Within r²SCAN, BaAg₄Zn₄ [I4/m] is found to have a minimum Ag–Zn interatomic distance of 2.56 angstrom and a minimum Ba–Zn interatomic distance of 3.61 angstrom. Within r2SCAN+rVV10, NaHoSe2 [R-3m] is found to have a volume of 25 A^3/atom. Within r²SCAN, Mg₅ZrZn₆ [Cmmm] is found to have a main component Vzz of the EFG tensor at Zr of 3.13 ×10²¹ V/m², a (Vxx − Vyy)/Vzz at the Zr site of 0.29, an abs(CQ) for Zr of 13.3 MHz and a max. NQR freq. (Zr) of 3.93 MHz. Within HSE, Ba₂GeTe₂S₂ [P2₁/m] is found to have a calculated Eg^dir of 1.79 eV, a calculated Eg (with SOC) of 1.49 eV and a calculated smallest direct gap including spin–orbit coupling (SOC) of 1.66 eV. Heusler Ni₂TiGa was studied in r²SCAN, where its elastic constant C11 equals 217 GPa, its elastic constant C12 equals 169 GPa and its elastic constant C44 equals 98.3 GPa. La₂Ag₆Zn₃ [P6̄2m] was studied in r²SCAN, where its DOS at the Fermi level equals 0.57 per eV per atom. Within r²SCAN, Nb₆SnTe [Pm3̄] is found to have an ε2 at 0.5 eV excluding the intraband (Drude) term of 87, an ε2 at 0.75 eV excluding the intraband (Drude) term of 56, an ε2 at 1 eV excluding the intraband (Drude) term of 44, an ε2 at 1.25 eV excluding the intraband (Drude) term of 41, an ε2 at 1.5 eV excluding the intraband (Drude) term of 40 and an ε2 at 2 eV excluding the intraband (Drude) term of 30. Sr₂MnTeO₆ [I4/m] was studied in HSE, where its highest Mn on-site moment magnitude within atom-centered spheres equals 4.19 Bohr magnetons. Within r²SCAN, Sc₂TiIn [Cmcm] is found to have a minimum Sc–In interatomic distance of 2.99 angstrom and a minimum Sc–Ti interatomic distance of 3.02 angstrom. Within r2SCAN+rVV10, LuOCl [R-3m] is found to have a number of 3p electrons per chlorine atom in filled states of 5.4 and a VBM-referenced center of mass of the occupied Cl 3p partial DOS of -1.67 eV. KHClF [Ima2] was studied in r²SCAN, where its me* equals 0.50 m0. LaNi2Cu10 [Fmmm] was studied in r²SCAN, where its lightness in the CIE L*a*b* color space equals 82, its a* coordinate in CIELAB color space equals -1, its CIELAB yellow-blue coordinate b* equals 4 and its colour coordinate C* (CIELAB) equals 4. Within r2SCAN+U, Mg₂Nb₂VO₈ [C2/c] is found to have a minimum Nb–O interatomic distance of 1.83 angstrom, a minimum Mg–O interatomic distance of 1.98 angstrom and a minimum V–O interatomic distance of 2.11 angstrom. Within r²SCAN, La2Pd6Cu [C2/m] is found to have a main component Vzz of the EFG tensor at La of 1.49 ×10²¹ V/m², a (Vxx − Vyy)/Vzz at the La site of 0.38, an abs(CQ) for La of 7.41 MHz, a max. NQR freq. (La) of 1.56 MHz, a main component Vzz of the EFG tensor at Cu of -4.52 ×10²¹ V/m² and a (Vxx − Vyy)/Vzz at the Cu site of 0.26. SrCu₉Ge₄ [I4/mcm] was studied in r²SCAN, where its average QTAIM atomic volume of Sr equals 18.0 Å^3, its average QTAIM atomic volume of Cu equals 12.7 Å^3 and its average QTAIM atomic volume of Ge equals 17.0 Å^3. The 119Sn Mössbauer spectrum of SnSe₂ [Fd3̄m] was studied in r2SCAN+rVV10, where its Sn isomer shift relative to CaSnO₃ or SnO₂ equals 1.34 mm/s, its Sn Mössbauer ΔEQ equals 0.01 mm/s, its main component Vzz of the EFG tensor at Sn equals -0.157 ×10²¹ V/m² and its (Vxx − Vyy)/Vzz at the Sn site equals 0.00. Tl₃La₂CeTe₆ [C2/m] was studied in r2SCAN+rVV10 shifted to the HSE06 gap, where its n(589 nm, E ⊥ ab) equals 2.93, its real part of the refractive index for E ∥ a at 589 nm equals 2.96 and its RI at 589 nm (along b) equals 2.96. Within r²SCAN, EuSn3 [Pm-3m] is found to have an E_f of -0.5 eV per atom. Experimentally, EuSn3 (Pm-3m) has a formation enthalpy of -50.48 kcal/mol (AuCu3 type). Within r²SCAN, ScRhSn₂ [Cmcm] is found to have a plasma energy ħω_p of 3.59 eV, a vF,rms of 4.71 ×10⁵ m/s, a ρλ of 20.1 ×10⁻¹⁶ Ω m², an ωp,min of 3.15 eV, a maximum Drude plasma frequency of 3.85 eV and a figure of merit ρλ along the optimal transport axis of 18.6 ×10⁻¹⁶ Ω m². Within r²SCAN, Ti₃VMo₄ [Immm] is found to have a PDOS(EF) of titanium 3d orbitals per eV per atom of Ti of 1.27, a PDOS(EF) of vanadium 3d orbitals per eV per atom of V of 1.65 and a PDOS(EF) of molybdenum 4d orbitals per eV per atom of Mo of 0.61. Within r2SCAN+U, Rb₃Mo₁₀O₃₀ [C2/m] is found to have an average QTAIM atomic volume of Rb of 26.5 Å^3, an average QTAIM atomic volume of Mo of 9.3 Å^3 and an average QTAIM atomic volume of O of 15.0 Å^3. Within r2SCAN+rVV10, CaAg2SiTe4 [I-42m] is found to have a density of states effective mass for electrons of 1.0 m0, an effective density of states in the conduction band at 300 K of 2.6e+19 cm^-3, an energy separation between the two lowest conduction bands of 0.46 eV, an effective mass of holes of 0.49 m0, an effective hole mass for density of states calculations of 0.75 m0 and an effective density of states in the valence band at 300 K of 1.6e+19 cm^-3. La₅Co₂Te₂ [Cmcm] was studied in r2SCAN+rVV10, where its number of 5d electrons per lanthanum atom in filled states equals 2.3, its band center ε_5d − EF of occupied La states equals -1.88 eV, its number of 4f electrons per lanthanum atom in filled states equals 0.2, its band center ε_4f − EF of occupied La states equals -1.60 eV, its number of 3d electrons per cobalt atom in filled states equals 7.8 and its band center ε_3d − EF of occupied Co states equals -2.28 eV. Tl₃IBrF [P2₁/m] was studied in r2SCAN+rVV10 shifted to the HSE06 gap, where its long-wavelength refractive index equals 2.33, its high-frequency relative permittivity equals 5.43, its real part of the complex refractive index at 589 nm equals 2.48, its static electronic birefringence equals 0.129, its Δn at 589 nm equals 0.172 and its Abbe number Vd equals 11.